First-principles data

* amorphous In-Ga oxide (In:Ga = 3:1), O atom (bonded to 3 In and 1 Ga at 1.88 to 2.29 Å), defect-free, quenched sample 5: r²SCAN with semicore states (remark: such values missed their lab check; a learned potential made the glass) ¹⁷O quadrupolar coupling constant C_Q 1.76 MHz
* InGaZnO4, recoiling O atom, layered, Ga/Zn-ordered structure, axes b < a < c, bonded to 2 Ga and 2 Zn, 182-atom cell at 0 K, kicked along [0.54 1 0.46], 52° from pointing at a bonded neighbour, on a line that passes 1.1 Å from the In atom 4.6 Å ahead, one trajectory after a recoil of 14.3 eV: r²SCAN molecular dynamics (remark: may be off, as a trajectory didn't conserve energy well) primary knock-on atom (PKA) kinetic energy Ek at a simulation time of 28.82 fs 2.76 eV, primary knock-on atom (PKA) kinetic energy Ek at a simulation time of 42.84 fs 0.55 eV, primary knock-on atom (PKA) kinetic energy Ek at a simulation time of 62.3 fs 0.30 eV, primary knock-on atom (PKA) kinetic energy Ek at a simulation time of 95.16 fs 0.18 eV, primary knock-on atom (PKA) kinetic energy Ek at a simulation time of 140.16 fs 0.20 eV, primary knock-on atom (PKA) kinetic energy Ek at a simulation time of 207.66 fs 0.29 eV
* α-cristobalite SiO2(101) with 4.9 single silanols per nm², band of the bend of OH bonded to Si (mixed with the rock of CH3 bonded to N; antisymmetric N-C stretch of CH3 bonded to N; the higher in wavenumber of 2 such; one mode per cell) at the reacting site after the step O-SiMe3* + ZrCp(NMe2)3 → O-Zr(C5H5)(NMe2)2* + SiMe3(NMe2) (earlier: SiMe3(NMe2) binds at O-H and loses NMe2 as HNMe2), 1.6 nm² cell: rev-vdW-DF2 (remark: such values missed their lab check in r2SCAN+rVV10; the product may have lower forms) band position (harmonic approximation) 1182 cm⁻¹
* 4H-SiC, scandium-boron pair (Sc_Si–B_C), 4H polytype, charge -1, spin 1/2, on the hexagonal site of C and the quasi-cubic site of Si, about Cs symmetry, nucleus: B with 3 Si at 1.90 to 1.91 Å and 1 Sc at 2.15 Å, part of the defect and with the most spin: DD-PBE0 on HSE06 geometries ¹¹B isotropic HFCC 39.4 MHz, ¹¹B anisotropic hyperfine constant b (A∥ = a + 2b) 35.8 MHz, boron-11 quadrupole coupling constant (QCC) 2.01 MHz, net unpaired spin inside the atomic Voronoi polyhedron 0.536 electrons
* MgZnO₂ (space group Pmc2₁, #26), gold substitutional on magnesium (Au_Mg), an ordered alloy: r²SCAN with HSE06 band edges (remark: such peaks were too low in GaN; this method missed its lab check on levels) photoluminescence peak energy for radiative recombination of a valence-band hole with the defect in charge state -1 1.52 eV
* one Ga atom on free-standing monolayer 1H-MoSe2 with a vacancy of one Mo and three of its Se neighbours (cut from the upper face), at the transition state for passing through: r²SCAN+rVV10 height relative to the layer mid-plane (negative below) -2.44 Å, Bader charge of Ga 0.43 e, Hirshfeld spin moment of Ga 0.14 μB, net spin moment 1 μB, nearest-neighbour Ga–Se distance 2.80 Å, nearest-neighbour Ga–Mo distance 3.02 Å
* amorphous indium-zinc oxide (1:2 In:Zn), Zn atom (bonded to 4 O; 3.38 Å from the defect) at interstitial H (charge -1; as a hydroxyl; nearest metals Zn at 2.5 Å, Zn at 2.7 Å, In at 2.8 Å, Zn at 2.8 Å and In at 3.1 Å): LAK on r²SCAN geometries (remark: such values missed their lab check; a learned potential made the glass; it may ionize in a larger cell; metals trap two of the electrons, and in HSE06 such forms are almost never as stable as charge +1; includes a lasting rearrangement of the glass) zinc-67 quadrupolar coupling C_Q 28.4 MHz
* HfZrO₄ (space group Pc, #7), scandium-aluminum pair (Sc_Hf–Al_Hf), polar orthorhombic phase, Hf and Zr in alternate (001) planes, charge -1, spin 1/2, about C1 symmetry, nucleus: Al with 6 O at 1.91 to 2.01 Å, part of the defect, 1.91 Å from the atom with the most spin: DD-PBE0 on HSE06 geometries (remark: this charge is never the stable one) aluminum-27 nuclear quadrupole coupling eQV_zz/h -3.85 MHz, net unpaired spin inside the atomic Voronoi polyhedron -0.009 electrons
* added Ir atom in a-SiCN:H (H content 21 at.%), charge 0, mean over cells: r2SCAN (remark: the glass is a bond-switching model; charge or spin leaves the guest in some cells) Bader charge of Ir at the migration saddle point -0.34 e, total magnetisation at the diffusion saddle point 1 μB, closest-atom distance from Ir in the transition-state configuration for migration 1.73 Å, elastic strain energy of the glass network at the migration transition state 3.71 eV
* sphalerite ZnSe, vacancy-indium pair (V_Se–In_Zn), in its lowest form at each charge: HSE06 (remark: it may have changed its form; not checked against measurements) formation energy relative to the unstrained crystal at -2% biaxial strain in the (001) plane, most stable orientation, defect charge +1, Fermi energy at the valence band edge 37 meV, formation energy at -1% strain under [110] uniaxial stress relative to the unstrained crystal, charge state +1, energetically most favourable orientation, Fermi level at the valence band maximum 39 meV
* Si-O bond cleavage in Si(OH)₃-OH by H₃PO₄ in aqueous solution, 6 further explicit waters, etchant at 1 mol/L, associative path: PBE0-D3(BJ)/SMD//B3LYP-D4 (remark: this method missed its lab check) relative Gibbs energy of the post-reaction complex (25 °C, separated reactants as zero) 10.8 kJ mol⁻¹
* rupture of the Ge–H bond in Ge(GeH₃)₃-H (a cluster representing germanium) on reaction with NH₂O⁻ in aqueous medium, 3 further explicit waters, etchant at 1 mol/L, an alternative to the lowest path found, associative path: ωB97M-V/SMD//B3LYP-D4 (remark: this method missed its lab check; the vibrations don't confirm a saddle; ωB97M-V's barriers for Ge and SiGe are far above those from measured etch rates) Gibbs free energy of activation ΔG‡ at 25 °C for the greatest climb from the reactants or any previously reached minimum 124.2 kJ mol⁻¹
* a-InGaZnO (In:Ga:Zn = 1:4:1), Ga atom (bonded to 5 O; to 4 O without the defect; 3.15 Å from the defect) at an O vacancy holding one H (charge -1; as H on metal; the missing O was bonded to 1 In and 3 Ga; nearest metals Ga at 1.8 Å, Ga at 2.0 Å, In at 2.5 Å, Ga at 2.5 Å and Ga at 3.1 Å): r2SCAN (remark: not checked against measurements; a learned potential made the glass; metals trap two of the electrons, and in HSE06 such forms are almost never as stable as charge +1; without the cell's charged background, about 0.2 eV higher per unit of positive charge; with the core hole its sign may differ) initial-state chemical shift of the Ga 1s binding energy from its mean in the defect-free film -0.27 eV, initial-state Ga 1s core-level shift (CLS) from the same atom's binding energy in the pristine structure -0.15 eV
* gaseous CHCCHCCO, 10 Pa in 100 Pa of N2: unimolecular rate theory on CCSD(T)//PBE0-D3(BJ) (remark: the same calculation in ωB97M-V missed its lab check on main-group rates; faster routes may be missing) lg(k_upper / s⁻¹) at 100 °C, one-step unimolecular decomposition, sum over channels -32.8, lg(k_upper / s⁻¹) at 200 °C, one-step unimolecular decomposition, sum over channels -22.3, lg(k_upper / s⁻¹) at 300 °C, one-step unimolecular decomposition, sum over channels -15.4, lg(k_upper / s⁻¹) at 400 °C, one-step unimolecular decomposition, sum over channels -10.5, lower bound on the temperature at which the total one-step unimolecular decomposition rate reaches 0.01 s⁻¹ 705 °C
* clean Ge(100)-p(2×2) with buckled dimers, Zr atom (in C9H17N2Zr; bonded to 2 N and 5 C, and to Ge of the surface) of the adsorbed product of the step ZrCp(NMe2)3 → Zr(C5H5)(NMe2)2* + NMe2*, coverage 0.78 per nm²: PBEsol ΔSCF on r²SCAN+rVV10 geometries (remark: not checked against measurements; the product may have lower forms; less sure, as electrons probably drifted into a level that the hole pulls down; less sure for a transition metal in a compound) ΔEB Zr 3d5/2 relative to ZrCp(NMe2)3 in the gas phase, Zr with 3 N and 5 C neighbours 0.03 eV
* amorphous indium-zinc oxide (1:3 In:Zn), O atom (bonded to 2 In and 2 Zn; 3.44 Å from the defect) at interstitial H (charge +1; as a hydroxyl; nearest metals Zn at 2.3 Å, Zn at 2.5 Å, In at 2.8 Å, In at 2.8 Å and In at 3.0 Å): HSE06 on r²SCAN geometries (remark: such values missed their lab check; a learned potential made the glass; includes a lasting rearrangement of the glass; the sign means little, as η is near 1) ¹⁷O quadrupolar coupling constant C_Q -1.39 MHz
* Cl/NiSi(111) (Ni/Si termination, H precoverage 2.6 nm⁻²), 1.16 nm² cell: rev-vdW-DF2 (remark: the layer rearranges into a higher form than its reference, and a lower one may exist) net charge of the adsorbed species by Bader analysis -0.73 e, Δφ on adsorption 0.16 eV, ω_max of the adsorbate (harmonic) 320 cm⁻¹
* the reaction AlF2I* → AlF2* + I* on Al-terminated Ni2Al3(10-11): RPBE//rev-vdW-DF2 intrinsic activation energy of the surface step, from the adsorbed reactant 0.28 eV, apparent activation energy relative to the gas-phase reactant -1.75 eV
* bare Mo(110) surface, surface Mo atom (bonded to 10 Mo, and to Cl of the adsorbate; level with the adsorbate-free surface's top heavy atom; one of 2 alike) beside intact adsorbed AlMeCl2, coverage 0.89 per nm²: r²SCAN on r²SCAN+rVV10 geometries (remark: at best metastable, as a reacted form is lower) Mo Bader charge (ground state) 0.15 e, final-state Bader charge of Mo, including the core-hole charge -0.28 e, full span of initial-state Mo 3d5/2 XPS shifts within the set of like atoms (highest − lowest) 0.07 eV
* intermediate formed during F⁻-induced W–O scission of the WO₃ model cluster WO₂(OH)-OWO₂OH in water, 3 further explicit waters, etchant at 1 mol/L, a path on which the metal first binds the new group; at this point: with the bond whole and a new group other than water on the metal: B3LYP-D4/C-PCM interatomic distance r(W-O) for the bond to the departing group 1.924 Å, internuclear separation R(W–F) of the new bond 1.936 Å, angle between the newly formed bond and the leaving-group bond 154 degrees
* amorphous In-Ga-Zn oxide (In:Ga:Zn = 2:1:3), O atom (of a hydroxyl; neighbours Ga at 1.88 Å (which has 3 O), Ga at 1.96 Å (5 O); H at 0.987 Å; 0.99 Å from the defect) at interstitial H (charge -1; as a hydroxyl; nearest metals Zn at 2.4 Å, Ga at 2.5 Å, Ga at 2.5 Å, Ga at 2.6 Å and Zn at 3.3 Å): LAK ΔSCF on r²SCAN geometries (remark: a learned potential made the glass; metals trap two of the electrons, and in HSE06 such forms are almost never as stable as charge +1; includes a lasting rearrangement of the glass; without the cell's charged background, about 0.2 eV higher per unit of positive charge) EB(O 1s) − ⟨EB(O 1s, defect-free film)⟩ 0.81 eV
* amorphous indium-zinc oxide (2:1 In:Zn), In atom (neighbours O at 2.04, 2.12, 2.14 and 2.36 Å; H at 1.81 Å; nearest metal In at 3.09 Å; 1.81 Å from the defect) at an O vacancy holding one H (charge +1; as H on metal; the missing O was bonded to 3 In; nearest metals In at 2.0 Å, In at 2.3 Å, In at 2.4 Å, In at 3.1 Å and In at 3.2 Å): r2SCAN (remark: not checked against measurements; a learned potential made the glass; the structure isn't a minimum in HSE06; without the cell's charged background, about 0.2 eV higher per unit of positive charge; with the core hole its sign may differ) initial-state chemical shift of the In 1s binding energy from its mean in the defect-free film 0.62 eV, initial-state In 1s core-level shift (CLS) from the same atom's binding energy in the pristine structure 0.51 eV
* TiSi (space group Pnma, #62), vacancy-mediated aluminum diffusion, on Si's site, paired with a vacancy of Si, axes b < c < a: optB86b-vdW on r²SCAN geometries (remark: the same calculation in r2SCAN missed its lab check) activation energy of diffusion at a fixed vacancy concentration 2.83 eV
* aqueous species Ta(H₃SiO₄)₂(OH)₄⁻, octahedral, singlet, ligand bound by 2 O, protonated at O ×6; ligand, in any protonation state: silicate: B3LYP-D4/C-PCM with 12 explicit outer waters mean tantalum–ligand oxygen bond length 2.018 Å, mean Ta–OH bond distance 1.993 Å, number of solute–H···OH₂ hydrogen bonds to the outer waters 7, number of hydrogen bonds accepted from outer-sphere water molecules 6
* AgCl (100) surface, reaction Ag* + THF(g) → Ag(THF)* at a top Ag atom (originally bonded to 4 Cl), 1.81 nm² cell: r²SCAN+rVV10 (remark: not checked against measurements; the whole slab distorted, so it may not be the real surface) ligand uptake energy (negative = exothermic) -0.71 eV
* extra oxygen atom in an interstitial position near the SiO₂/SiC(112̄0) boundary (4H polytype), 3.5 Å into the amorphous SiO2 from interface 1, bonded to 1 O + 1 Si at charge +1, bonded to 2 Si at charge -2: HSE06 (remark: one site in one model; not converged with the cell's size; its depth differs with its charge; this method missed its lab check) Fermi level above the 4H-SiC VBM at which charge states 0 and -2 have equal formation energy 1.08 eV, thermodynamic charge-transition level ε(0/-2) below the conduction-band minimum of 4H-SiC 2.06 eV, (0/-2) charge transition level above the VBM of amorphous SiO₂ 3.41 eV, conduction band minimum of amorphous SiO₂ minus the (0/-2) charge transition level 4.07 eV
* B1 MgO, titanium-boron pair (Ti_Mg–B_Mg), charge +3, Cs symmetry, local vibrational mode: the 4th highest of 4: r2SCAN (remark: its lab check passed, but had no case like this) harmonic vibrational frequency shift on substituting ¹⁰B for the defect's ¹¹B 21.9 cm⁻¹
* rhombohedral LaAlO₃ (space group R3̄c, #167), manganese substitutional on aluminum (Mn_Al), in its lowest form at each charge: HSE06 (remark: rough, as the host's stress is far from linear; the supercell may bias an open shell's anisotropy; not checked against measurements) lowest diagonal component of the elastic dipole tensor in its principal axes, for charge state +1 and a Fermi level at the valence band edge (positive if it swells the crystal) 0.7 eV, middle of the three eigenvalues of the elastic dipole P, charge state q = +1, Fermi level pinned at the VBM, P > 0 for expansion 1.3 eV, largest principal elastic dipole component, q = +1, Fermi level referenced to and set at the VBM (positive sign for lattice dilation) 1.3 eV
* alpha-Al₂O₃ (space group R3̄c, #167), copper-nitrogen pair (Cuᵢ–N_O), charge +1, spin 1/2, about C1 symmetry, nucleus: Cu with 1 N at 1.90 Å, 5 O at 1.96 to 2.05 Å and 2 Al at 2.22 to 2.25 Å, part of the defect and with the most spin: HSE06 (remark: transition-metal guests' couplings missed their lab check; much of the isotropic part may be the PAW potential's error; the orbital term is left out, and may be large) principal value of A(⁶³Cu) closest to zero -262 MHz, ⁶³Cu principal hyperfine coupling constant (intermediate in magnitude) -387 MHz, largest-magnitude principal ⁶³Cu HFCC 459 MHz, core-shell contribution to the ⁶³Cu isotropic HFCC -180 MHz
* Pd₂Al₃ (space group P3̄m1, #164), nitrogen interstitial defect (Nᵢ), having pushed one Pd off its site: PBEsol + defect scattering theory (remark: not checked against measurements; less reliable, as a host atom has left its site) Tr(Δρ0)/(3c) (c → 0) 32.8 μΩ cm per at.%
* HfSi₂ (space group Cmcm, #63), C49 structure, axes c < a < b, in shear on (100) along [001], other stresses relaxed: r2SCAN (remark: this method missed its lab check; in r2SCAN an instability sets in before the peak) ideal shear strength (ISS) taken as the first peak in true stress 18.0 GPa, theoretical shear strength normalised by the shear modulus 0.140
* bare GaN(101̄0), band of the umbrella of CH3 bonded to N (the lower in wavenumber of 2 such; one mode per cell) at the reacting site after the step SiMe3(NMe2) → SiMe3* + NMe2*, 1.0 nm² cell: PBEsol (remark: the product may have lower forms) band position (harmonic approximation) 1341 cm⁻¹